Computed values

DFT (LDA) run on niobium tantalum rhenium sulfide NbTa₂ReS₈ (P3m1) finished: density of states within about 0.4 eV of the Fermi level = 0.627 states/eV per atom
DFT-PBEsol run on MnCoNi2 (Pmmm), -1% uniaxial strain along [001] finished: density of states within about 0.4 eV of the Fermi level = 1.278 states/eV per atom, largest spin moment on one atom = 2.699 μB, energy relative to the unstrained cell = 1.022 meV/atom, uniaxial stress, positive in tension = -3.040 GPa
rev-vdW-DF2 run on Ag₅Cu₂Al₅ intermetallic (P3m1), +1.5% [1-100]/[11-20] shear strain (remark: doubtful) finished: density of states within about 0.4 eV of the Fermi level = 0.345 states/eV per atom, energy relative to the unstrained cell = 0.052 meV/atom
DFT (LDA) run on NbMo₃S₃Se₂Te₃ (Pm), uniaxially strained by +2.25% along [100], zero transverse strain (remark: doubtful) finished: density of states within about 0.4 eV of the Fermi level = 0.285 states/eV per atom
DFT-PBEsol run on SbVSe2Te2 (P2/m), +2% biaxial strain in the (100) plane finished: density of states within about 0.4 eV of the Fermi level = 0.513 states/eV per atom, largest spin moment on one atom = 1.127 μB, mean in-plane stress, positive in tension = 1.692 GPa
DFT (LDA) run on Sn4Ge3Si5 (Cm), -1% biaxial strain in the (010) plane finished: density of states within about 0.4 eV of the Fermi level = 0.064 states/eV per atom, energy relative to the unstrained cell = 2.385 meV/atom, mean in-plane stress, positive in tension = -1.340 GPa
rSCAN run on HfWN2 (P-6m2), P-6m2 order with 25% unlike pairs finished: density of states within about 0.4 eV of the Fermi level = 0.154 states/eV per atom
DFT-PBEsol run on Re2MoO9 (Cmmm), at 9 GPa (remark: doubtful) finished: density of states within about 0.4 eV of the Fermi level = 0.286 states/eV per atom
WC run on TaNbC (P21/m) finished: density of states within about 0.4 eV of the Fermi level = 0.396 states/eV per atom
rev-vdW-DF2 run on ordered Ga₁.₅Al₁.₅N₂P (Cm), biaxially strained by -3.6% in the (001) plane finished: density of states within about 0.4 eV of the Fermi level = 0.050 states/eV per atom
DFT-PBE run on yttrium nickel boride Y₃Ni₁₃B₂ (P6/mmm), biaxially strained by +0.5% in the (0001) plane finished: density of states within about 0.4 eV of the Fermi level = 0.789 states/eV per atom, spin polarisation near the Fermi level = -14.97 %, largest spin moment on one atom = 0.228 μB
DFT (LDA) run on TiSe (Pnma) finished: density of states within about 0.4 eV of the Fermi level = 0.628 states/eV per atom
DFT-PBE run on tungsten tin sulfide WSn₄S₁₀ (P-3m1) finished: density of states within about 0.4 eV of the Fermi level = 0.179 states/eV per atom
LAK run on titanium vanadium oxide TiVO₄ (P-42₁m), biaxially strained by +1% in the (001) plane finished: density of states within about 0.4 eV of the Fermi level = 0.365 states/eV per atom, spin polarisation near the Fermi level = 99.84 %, largest spin moment on one atom = 1.034 μB
optB88-vdW run on Co4Pt2TiNiAl8 (Imm2), +1% biaxial strain in the (001) plane finished: density of states within about 0.4 eV of the Fermi level = 0.543 states/eV per atom
LAK run on chromium titanium tungsten nitride CrTiWN₃ (P-3m1) finished: density of states within about 0.4 eV of the Fermi level = 0.405 states/eV per atom, spin polarisation near the Fermi level = -2.41 %, largest spin moment on one atom = 2.517 μB